Computed values

| crystal | system | functional | remark | result |
|---|---|---|---|---|
| reaction of SiF3(OGa(OH)2(H2O)) with H3PO4 in water to give SiF3(OP(O)(OH)2) and Ga(OH)3(H2O) | 1 molar in pure water, molecules treated as undissociated, explicit solvent omitted | DLPNO-CCSD(T)/CBS//B3LYP-D4 plus ωB97M-V/SMD solvation | checked against only a few measurements | ΔG of reaction (25 °C) 43.2 kJ mol⁻¹ |
| aqueous reaction with reactants H2O2 and ZrF3(NH2) and products NH3 and ZrF3(OOH) | 1 molar in pure water, molecules treated as undissociated, explicit solvent omitted | ωB97M-V/SMD//B3LYP-D4 | checked against only a few measurements | ΔG of reaction (25 °C) -74.3 kJ mol⁻¹; electronic reaction energy -81.5 kJ mol⁻¹ |
| reaction H2O + Si(OH)3(SiH(SiH3)2) → Si(OH)4 + SiH2(SiH3)2 in aqueous solution | 1 molar in pure water, molecules treated as undissociated, explicit solvent omitted | LC-ωPBE-D3(BJ)/SMD//B3LYP-D4 | checked against only a few measurements | ΔG of reaction (25 °C) -105.4 kJ mol⁻¹ |
| aqueous reaction with reactants HOCl and SiH(SiH3)(OSiH3)2 and products HCl and SiH(OSiH3)3 | 1 molar in pure water, molecules treated as undissociated, explicit solvent omitted | LC-ωPBE-D3(BJ)/SMD//B3LYP-D4 | checked against only a few measurements | ΔG of reaction (25 °C) -459.5 kJ mol⁻¹ |
| aqueous reaction with reactants Br2 and SiH(OSiH3)3 and products HBr and SiBr(OSiH3)3 | 1 molar in pure water, molecules treated as undissociated, explicit solvent omitted | r2SCAN-D4/SMD//B3LYP-D4 | checked against only a few measurements | ΔG of reaction (25 °C) -198.6 kJ mol⁻¹ |
| aqueous reaction with reactants HF and GeH(OH)(SiH3)2 and products H2O and GeHF(SiH3)2 | 1 molar in pure water, molecules treated as undissociated, explicit solvent omitted | ωB97M-V/SMD//B3LYP-D4 | checked against only a few measurements; the continuum hydrates HF too weakly | ΔG of reaction (25 °C) -32.4 kJ mol⁻¹; electronic reaction energy -40.1 kJ mol⁻¹ |
| aqueous reaction CH3C(O)OOH + H16GeSi9 (SMILES [SiH2]1[SiH]2[SiH2][SiH]3[SiH2][SiH]1[SiH2][SiH]([SiH2]2)[GeH2]3) → CH3COOH + H16GeOSi9 (SMILES [O]1[GeH2][SiH]2[SiH2][SiH]3[SiH2][SiH]1[SiH2][SiH]([SiH2]3)[SiH2]2) | 1 molar in pure water, molecules treated as undissociated, explicit solvent omitted | r2SCAN-D4/SMD//B3LYP-D4 | checked against only a few measurements | ΔG of reaction (25 °C) -377.8 kJ mol⁻¹ |
| aqueous reaction NH2OH + H16O2Si10 (SMILES O[Si]1(O)[SiH]2[SiH2][SiH]3[SiH2][SiH]([SiH2]2)[SiH2][SiH]1[SiH2]3) → H19NO3Si10 (SMILES NO[Si](O)(O)[SiH]1[SiH2][SiH]2[SiH2][SiH2][SiH2][SiH]([SiH2]2)[SiH2]1) | 1 molar in pure water, molecules treated as undissociated, explicit solvent omitted | LC-ωPBE-D3(BJ)/SMD//B3LYP-D4 | checked against only a few measurements | ΔG of reaction (25 °C) -50.4 kJ mol⁻¹ |
| aqueous reaction with reactants NH2OH and SiF(OH)2(CH2SiH3) and products SiH3(CH3) and SiF(OH)2(ONH2) | 1 molar in pure water, molecules treated as undissociated, explicit solvent omitted | ωB97M-V/SMD//B3LYP-D4 | checked against only a few measurements | ΔG of reaction (25 °C) -75.2 kJ mol⁻¹; electronic reaction energy -74.7 kJ mol⁻¹ |
| aqueous reaction with reactants HF and Si(OH)3(SiF3) and products SiHF3 and SiF(OH)3 | 1 molar in pure water, molecules treated as undissociated, explicit solvent omitted | ωB97M-V/C-PCM//B3LYP-D4 | checked against only a few measurements | ΔG of reaction (25 °C) -173.6 kJ mol⁻¹ |
| aqueous reaction with reactants HF and Si(OH)2(OSiH3)(CH2CH2CH2NH2) and products SiF(OH)2(CH2CH2CH2NH2) and SiH3(OH) | 1 molar in pure water, molecules treated as undissociated, explicit solvent omitted | ωB97M-V/SMD//B3LYP-D4 | checked against only a few measurements; the continuum hydrates HF too weakly | ΔG of reaction (25 °C) -34.3 kJ mol⁻¹; electronic reaction energy -27.2 kJ mol⁻¹ |
| aqueous reaction with reactants CH3C(O)OOH and Si(OH)2(CH3)(OSiH3) and products CH3COOH and Si(OH)2(OCH3)(OSiH3) | 1 molar in pure water, molecules treated as undissociated, explicit solvent omitted | ωB97M-V/SMD//B3LYP-D4 | checked against only a few measurements | ΔG of reaction (25 °C) -330.2 kJ mol⁻¹; electronic reaction energy -338.1 kJ mol⁻¹ |
| aqueous transformation of the reactants HCl and In(OH)2(NHInF2(H2O))(H2O) into the products In(OH)2(NH2)(H2O) and InF2Cl(H2O) | 1 molar in pure water, molecules treated as undissociated, explicit solvent omitted | LC-ωPBE-D3(BJ)/SMD//B3LYP-D4 | checked against only a few measurements | ΔG of reaction (25 °C) -65.3 kJ mol⁻¹ |
| aqueous reaction NH2OH + H16Si10 (SMILES [SiH2]1[SiH]2[SiH2][SiH]3[SiH2][SiH]1[SiH2][SiH]([SiH2]2)[SiH2]3) → H19NOSi10 (SMILES NO[SiH]1[SiH2][SiH]2[SiH2][SiH]([SiH3])[SiH2][SiH]([SiH2]1)[SiH2]2) | 1 molar in pure water, molecules treated as undissociated, explicit solvent omitted | DLPNO-CCSD(T)/CBS//B3LYP-D4 plus ωB97M-V/SMD solvation | checked against only a few measurements | ΔG of reaction (25 °C) -4.9 kJ mol⁻¹ |